DFT results

| Crystal | Case | Method | Remark | Result |
|---|---|---|---|---|
| Al,W-codoped polar orthorhombic ZrO<sub>2</sub> (Pca2₁) with 6.25% Al and 3.12% W on the cation sites | zero external stress, single Zr<sub>29</sub>Al<sub>2</sub>WO<sub>64</sub> SQS cell, lowest-lying free (unconstrained) switching path found, 32-f.u. cell | LDA | not checked against measurements | switching barrier 15.7 meV per formula unit |
| yttrium-doped wurtzite AlN (33.3% of cation sites) | (0001)-oriented film at +3% epitaxial strain, biaxial, one Al<sub>32</sub>Y<sub>16</sub>N<sub>48</sub> special quasirandom structure, uniform switching through the hexagonal layered (h-BN-type) phase | r²SCAN | not checked against measurements | switching barrier 197.5 meV per formula unit; energy of the reversed state relative to the start, with the dopants left in place 0.7 meV per formula unit |
| vacancy-compensated Ga-doped Pca2₁ ZrO<sub>2</sub>, Ga on 6.25% of cation sites and vacancies on 1.56% of O sites | (001) film with ε<sub>xx</sub> = ε<sub>yy</sub> = 0% in the film plane, one Zr<sub>30</sub>Ga<sub>2</sub>O<sub>63</sub> SQS supercell, homogeneous reversal, former spacer layers carrying the polarization afterwards and former polar layers acting as spacers | r²SCAN+rVV10 | not checked against measurements | switching barrier 26.0 meV per formula unit; energy of the reversed state relative to the start, with the dopants left in place 21.2 meV per formula unit; spontaneous polarization (half the charge switched along c) 41.7 μC/cm² |
| wurtzite AlN with Zn on 16.7% of the cation sites and Hf on 16.7% of the cation sites | (0001) film at -2% biaxial strain, one quasi-random Al32Zn8Hf8N48 cell, lowest unconstrained path found for polarization reversal in 48 formula units | HSE06 on r²SCAN+rVV10 geometries | not checked against measurements | switching barrier 68.2 meV per formula unit |
| wurtzite ZnO with 4.17% Na and 4.17% In on the cation sublattice | fully relaxed, one Zn<sub>44</sub>Na<sub>2</sub>In<sub>2</sub>O<sub>48</sub> SQS, uniform switching through the layered hexagonal (P6_3/mmc) structure | LDA | not checked against measurements | switching barrier 100.3 meV per formula unit; energy of the reversed state relative to the start, with the dopants left in place 3.3 meV per formula unit; spontaneous polarization (half the charge switched along c) 85.6 μC/cm² |
| cerium-doped HfO<sub>2</sub> in the polar Pca2_1 phase, Ce on 12.5% of cation sites | (111) film, biaxial strain ε = -2%, one Hf<sub>28</sub>Ce<sub>4</sub>O<sub>64</sub> quasirandom cell, lowest-lying unconstrained +P to −P path found, 32 f.u. | r²SCAN+rVV10 | not checked against measurements; the saddle is unconfirmed | switching barrier 34.6 meV per formula unit |
| polar orthorhombic (Pca21) ZrO2 with Gd on 12.5% of the cation sites and F on 6.25% of the anion sites | stress-free, one quasi-random Zr28Gd4O60F4 cell, uniform polarization reversal with oxygen crossing the cation planes, through Pbcm | LDA | not checked against measurements | switching barrier 126.4 meV per formula unit; energy of the reversed state relative to the start, with the dopants left in place 3.9 meV per formula unit; spontaneous polarization (half the charge switched along c) 63.4 μC/cm² |
| polar orthorhombic (Pca21) HfO2 with Sc on 12.5% of the cation sites and W on 6.25% of the cation sites | stress-free, one quasi-random Hf26Sc4W2O64 cell, uniform polarization reversal through the tetragonal structure | HSE06 on r²SCAN+rVV10 geometries | not checked against measurements; the tetragonal structure is distorted | switching barrier 39.5 meV per formula unit |
| wurtzite GaN with 16.7% Ca and 16.7% Hf on the cation sublattice | (0001)-oriented film at +2% epitaxial strain, biaxial, one Ga<sub>32</sub>Ca<sub>8</sub>Hf<sub>8</sub>N<sub>48</sub> special quasirandom structure, uniform switching through the hexagonal layered (h-BN-type) phase | GGA-PBEsol | not checked against measurements | switching barrier 231.2 meV per formula unit; energy of the reversed state relative to the start, with the dopants left in place -1.5 meV per formula unit; spontaneous polarization (half the charge switched along c) 104.2 μC/cm² |
| ZrO<sub>2</sub> in the polar orthorhombic Pca2_1 phase | (011) thin film, 0% biaxial misfit strain, collective polarization reversal passing through the tetragonal structure | HSE06 on r²SCAN+rVV10 geometries | not checked against measurements | switching barrier 42.1 meV per formula unit |
| ZrO<sub>2</sub>:N,Cl in the polar Pca21 orthorhombic phase, 3.12% N and 3.12% Cl anion-site substitution | zero stress, Zr<sub>32</sub>O<sub>60</sub>N<sub>2</sub>Cl<sub>2</sub> supercell, homogeneous switching with the polar and spacer layers exchanging roles | HSE06 on r²SCAN+rVV10 geometries | not checked against measurements | switching barrier 59.0 meV per formula unit |
| polar orthorhombic (Pca21) ZrO2 with Mg on 6.25% of the cation sites and W on 6.25% of the cation sites | stress-free, one quasi-random Zr28Mg2W2O64 cell, uniform polarization reversal with the polar and spacer layers swapping roles | r²SCAN | not checked against measurements; another path to the same state is lower | switching barrier 44.2 meV per formula unit |
| polar orthorhombic (Pca21) ZrO2 with Ca on 6.25% of the cation sites and Mo on 6.25% of the cation sites | stress-free, one quasi-random Zr28Ca2Mo2O64 cell, uniform polarization reversal with the polar and spacer layers swapping roles | LDA | not checked against measurements | switching barrier 26.3 meV per formula unit; energy of the reversed state relative to the start, with the dopants left in place -2.8 meV per formula unit; spontaneous polarization (half the charge switched along c) 56.3 μC/cm² |
| polar orthorhombic (Pca21) ZrO2 with La on 6.25% of the cation sites and Cl on 3.12% of the anion sites | stress-free, one quasi-random Zr30La2O62Cl2 cell, uniform polarization reversal through the tetragonal structure | LDA | not checked against measurements | switching barrier 66.3 meV per formula unit; energy of the reversed state relative to the start, with the dopants left in place 29.8 meV per formula unit; spontaneous polarization (half the charge switched along c) 53.5 μC/cm² |
| Ba,Ta-codoped polar orthorhombic Hf<sub>0.5</sub>Zr<sub>0.5</sub>O<sub>2</sub> (Pca2₁) with 3.12% Ba and 6.25% Ta on the cation sites | zero external stress, single Zr<sub>15</sub>Hf<sub>14</sub>Ta<sub>2</sub>BaO<sub>64</sub> SQS cell, lowest-lying free (unconstrained) switching path found, 32-f.u. cell | HSE06 on r²SCAN+rVV10 geometries | not checked against measurements; the saddle is unconfirmed | switching barrier 32.8 meV per formula unit |
| Mg,Nb-codoped polar orthorhombic HfO<sub>2</sub> (Pca2₁) with 6.25% Mg and 12.5% Nb on the cation sites | fully relaxed at zero stress, one Hf<sub>26</sub>Nb<sub>4</sub>Mg<sub>2</sub>O<sub>64</sub> special quasirandom structure, uniform switching path that exchanges the polar and spacer layers | r²SCAN | not checked against measurements | switching barrier 39.0 meV per formula unit; energy of the reversed state relative to the start, with the dopants left in place 1.9 meV per formula unit; spontaneous polarization (half the charge switched along c) 51.1 μC/cm² |
| wurtzite AlN with 8.33% Be and 8.33% Sn on the cation sublattice | fully relaxed, one Al<sub>40</sub>Be<sub>4</sub>Sn<sub>4</sub>N<sub>48</sub> SQS, uniform switching through the layered hexagonal (P6_3/mmc) structure | r²SCAN | not checked against measurements | switching barrier 262.2 meV per formula unit; energy of the reversed state relative to the start, with the dopants left in place 1.1 meV per formula unit; spontaneous polarization (half the charge switched along c) 133.1 μC/cm² |
| polar orthorhombic (Pca21) Hf0.5Zr0.5O2 with Ba on 3.12% of the cation sites and compensating vacancies on 1.56% of the O sites | (001) film at -1% biaxial strain, one quasi-random Zr16Hf15BaO63 cell, lowest unconstrained path found for polarization reversal in 32 formula units | r²SCAN | not checked against measurements | switching barrier 33.1 meV per formula unit |
| polar orthorhombic (Pca21) Hf0.5Zr0.5O2 with Sn on 6.25% of the cation sites | (111) film at -2% biaxial strain, one quasi-random Hf15Zr15Sn2O64 cell, uniform polarization reversal through the tetragonal structure | HSE06 on r²SCAN+rVV10 geometries | not checked against measurements | switching barrier 37.8 meV per formula unit |
| wurtzite AlN with 8.33% Mg and 8.33% Hf on the cation sublattice | (0001) film, biaxial strain ε = -1%, one Al<sub>40</sub>Mg<sub>4</sub>Hf<sub>4</sub>N<sub>48</sub> quasirandom cell, lowest-lying unconstrained +P to −P path found, 48 f.u. | HSE06 on r²SCAN+rVV10 geometries | not checked against measurements | switching barrier 85.4 meV per formula unit |
| titanium-doped Hf<sub>0.75</sub>Zr<sub>0.25</sub>O<sub>2</sub> in the polar Pca2_1 phase, Ti on 6.25% of cation sites | stress-free, single Hf<sub>23</sub>Zr<sub>7</sub>Ti<sub>2</sub>O<sub>64</sub> special quasirandom structure, collective polarization reversal through the nonpolar tetragonal intermediate | LDA | not checked against measurements | switching barrier 65.7 meV per formula unit; energy of the reversed state relative to the start, with the dopants left in place 1.5 meV per formula unit; spontaneous polarization (half the charge switched along c) 57.4 μC/cm² |
| vacancy-compensated Tm-doped Pca2₁ Hf<sub>0.5</sub>Zr<sub>0.5</sub>O<sub>2</sub>, Tm on 12.5% of cation sites and vacancies on 3.12% of O sites | fully relaxed at zero stress, one Hf<sub>14</sub>Zr<sub>14</sub>Tm<sub>4</sub>O<sub>62</sub> special quasirandom structure, uniform switching path that exchanges the polar and spacer layers | HSE06 on r²SCAN+rVV10 geometries | not checked against measurements | switching barrier 38.0 meV per formula unit |
| ZnO:Se (wurtzite, 2.08% of anion sites substituted) | stress-free conditions, Zn<sub>48</sub>O<sub>47</sub>Se computational cell, concerted polarization reversal of the whole cell via the layered hexagonal geometry | r²SCAN+rVV10 | not checked against measurements | switching barrier 119.5 meV per formula unit; energy of the reversed state relative to the start, with the dopants left in place 0.0 meV per formula unit; spontaneous polarization (half the charge switched along c) 84.6 μC/cm² |
| wurtzite AlN with 4.17% Sr and 4.17% Hf on the cation sublattice | fully relaxed, one Al<sub>44</sub>Sr<sub>2</sub>Hf<sub>2</sub>N<sub>48</sub> SQS, uniform switching through the layered hexagonal (P6_3/mmc) structure | GGA-PBEsol | not checked against measurements | switching barrier 200.1 meV per formula unit; energy of the reversed state relative to the start, with the dopants left in place 11.7 meV per formula unit; spontaneous polarization (half the charge switched along c) 127.3 μC/cm² |
| Zn,Mo-codoped polar orthorhombic ZrO<sub>2</sub> (Pca2₁) with 3.12% Zn and 3.12% Mo on the cation sites | stress-free, single Zr<sub>30</sub>ZnMoO<sub>64</sub> special quasirandom structure, collective polarization reversal through the nonpolar tetragonal intermediate | HSE06 on r²SCAN+rVV10 geometries | not checked against measurements | switching barrier 19.8 meV per formula unit |
| polar orthorhombic (Pca21) Hf0.25Zr0.75O2 with La on 6.25% of the cation sites and compensating vacancies on 1.56% of the O sites | stress-free, one quasi-random Zr23Hf7La2O63 cell, uniform polarization reversal with oxygen crossing the cation planes, through Pbcm | r²SCAN+rVV10 | not checked against measurements | switching barrier 128.8 meV per formula unit; energy of the reversed state relative to the start, with the dopants left in place 5.5 meV per formula unit; spontaneous polarization (half the charge switched along c) 65.0 μC/cm² |
| La,H-codoped polar orthorhombic Hf<sub>0.5</sub>Zr<sub>0.5</sub>O<sub>2</sub> (Pca2₁) with La on 6.25% of cation sites and H on 3.12% of anion sites | stress-free, single Hf<sub>15</sub>Zr<sub>15</sub>La<sub>2</sub>O<sub>62</sub>H<sub>2</sub> special quasirandom structure, collective polarization reversal through the nonpolar tetragonal intermediate | GGA-PBEsol | not checked against measurements | switching barrier 60.3 meV per formula unit; energy of the reversed state relative to the start, with the dopants left in place 36.0 meV per formula unit; spontaneous polarization (half the charge switched along c) 48.5 μC/cm² |
| wurtzite Al0.75Sc0.25N with O on 6.25% of the anion sites and compensating vacancies on 2.08% of the cation sites | (0001) film at +3% biaxial strain, one quasi-random Al35Sc12N45O3 cell, lowest unconstrained path found for polarization reversal in 48 formula units | GGA-PBEsol | not checked against measurements | switching barrier 46.9 meV per formula unit |
| wurtzite ZnO doped with Y (4.17% of cation sites), charge-compensated by cation vacancies (2.08% of cation sites) | fully relaxed, one Zn<sub>45</sub>Y<sub>2</sub>O<sub>48</sub> SQS, uniform switching through the layered hexagonal (P6_3/mmc) structure | r²SCAN+rVV10 | not checked against measurements; includes an atom's hop to another site | switching barrier 111.0 meV per formula unit; energy of the reversed state relative to the start, with the dopants left in place 2.5 meV per formula unit |
| wurtzite AlN with Mg on 12.5% of the cation sites and Ge on 12.5% of the cation sites | stress-free, one quasi-random Al36Mg6Ge6N48 cell, uniform polarization reversal through the layered hexagonal structure | HSE06 on r²SCAN+rVV10 geometries | not checked against measurements | switching barrier 234.9 meV per formula unit |
| Mg,Mo-codoped polar orthorhombic ZrO<sub>2</sub> (Pca2₁) with 6.25% Mg and 6.25% Mo on the cation sites | stress-free, single Zr<sub>28</sub>Mg<sub>2</sub>Mo<sub>2</sub>O<sub>64</sub> special quasirandom structure, collective polarization reversal through the nonpolar tetragonal intermediate | r²SCAN+rVV10 | not checked against measurements | switching barrier 22.9 meV per formula unit; energy of the reversed state relative to the start, with the dopants left in place -0.8 meV per formula unit; spontaneous polarization (half the charge switched along c) 52.8 μC/cm² |
| wurtzite GaN with Ca on 8.33% of the cation sites and Si on 8.33% of the cation sites | (0001) film at 0% biaxial strain, one quasi-random Ga40Ca4Si4N48 cell, uniform polarization reversal through the layered hexagonal structure | r²SCAN+rVV10 | not checked against measurements | switching barrier 547.8 meV per formula unit; energy of the reversed state relative to the start, with the dopants left in place 0.4 meV per formula unit; spontaneous polarization (half the charge switched along c) 132.5 μC/cm² |